Computed values

Formula, Symmetry, System, Method, Ionization potential [eV]
BaSF, "C2/m, #12", "(1 0 0) surface plane, 5.9 Å thick film", GGA-PBEsol, 3.41
magnesium indium selenide, "I-42m, #121", "(1 0 1) surface plane, 5.2 Å thick film", GGA-PBEsol, 6.24